Fr₂NbI₂Br₄ [I4/mmm]
functional: r²SCAN+rVV10
quadrupole coupling size (Br): 135 MHz
highest NQR line (Br): 71.0 MHz

Sr₂BiIrO₆ [R3̄]
functional: r²SCAN
net moment: 0.00 μB per atom

Ag₂InF₆ [P4₂/mnm]
functional: r²SCAN
plasma frequency: 1.03 eV
rms Fermi velocity: 1.36 ×10⁵ m/s
resistivity times mean free path: 66.1 ×10⁻¹⁶ Ω m²
lowest plasma frequency: 0.31 eV
highest plasma frequency: 1.24 eV
resistivity times mean free path along best axis: 45.6 ×10⁻¹⁶ Ω m²

Sc₂AgZn₃ [Fmmm]
functional: r²SCAN
electrons per atom (filled shells, Sc 3d): 2.1
band centre from the Fermi level (filled shells, Sc 3d): -1.70 eV
electrons per atom (filled shells, Ag 4d): 9.8
band centre from the Fermi level (filled shells, Ag 4d): -5.33 eV
electrons per atom (filled shells, Zn 3d): 10
band centre from the Fermi level (filled shells, Zn 3d): -7.33 eV

Y₂Rh₄Ga₅ [Fmmm]
functional: r²SCAN
field gradient Vzz (Y): 13.0 ×10²¹ V/m²
field gradient's asymmetry (Y): 0.37
field gradient Vzz (Rh): 5.55 ×10²¹ V/m²
field gradient's asymmetry (Rh): 0.58

Sr7Sb3N2 [I4/mmm]
functional: r²SCAN+rVV10
mean Bader charge (Sr): 1.38 e
mean Bader charge (Sb): -1.97 e
mean Bader charge (N): -1.87 e

Bi₂OF₄ [C2/c]
functional: r²SCAN
energy above hull: 0.0 meV/atom
cohesive energy: 3.90 eV/atom
density: 8.61 g/cm³
formation energy with spin-orbit coupling: -2.182 eV/atom

TiPt₉Ga₂ [P4/mmm]
functional: r²SCAN
nearest neighbours (Pt–Ga): 2.73 Å
nearest neighbours (Pt–Pt): 2.74 Å
nearest neighbours (Ti–Pt): 2.74 Å

ZrPdCu₂ [Pmmn]
functional: r²SCAN
interband ε2 (3 eV): 17
interband ε2 (5 eV): 11

TiCr [P6₃/mmc]
functional: r²SCAN
colour CIELAB (L*): 80
colour CIELAB (a*): -2
colour CIELAB (b*): 2
colour CIELAB (C*): 3

Sc4MgCu2Ag [R-3m]
functional: r²SCAN
volume: 19.1 Å³ per atom

La₂IrAgAu [P4/nmm]
functional: r²SCAN
plasma frequency: 3.82 eV
rms Fermi velocity: 5.14 ×10⁵ m/s
resistivity times mean free path: 18.7 ×10⁻¹⁶ Ω m²
lowest plasma frequency: 2.59 eV
highest plasma frequency: 4.30 eV
resistivity times mean free path along best axis: 15.2 ×10⁻¹⁶ Ω m²

YAgZnAl [F4̄3m]
functional: r²SCAN
reflectance (450 nm): 55 %
reflectance (550 nm): 61 %
reflectance (633 nm): 64 %
reflectance (650 nm): 63 %

Sc₅IrAg₄ [P4/mmm]
functional: r²SCAN
width of hyperbolic range: 0.00 eV
mean interband ε2 from 800 to 2500 nm: 14

C₁₂H₁₁NO₃S₂ [P2₁]
functional: r²SCAN+rVV10
electrons per atom (filled shells, C 2p): 2.7
band centre from the valence band top (filled shells, C 2p): -5.19 eV
electrons per atom (filled shells, H 1s): 0.7
band centre from the valence band top (filled shells, H 1s): -5.70 eV
electrons per atom (filled shells, O 2p): 4.2
band centre from the valence band top (filled shells, O 2p): -5.43 eV

Ba₂YNpS₆ [P2₁/c]
functional: r²SCAN+rVV10
hole mass (at 4° from [10−1]): 5.7 m_e
hole mass (at 23° from the normal to the bc plane): 9.1 m_e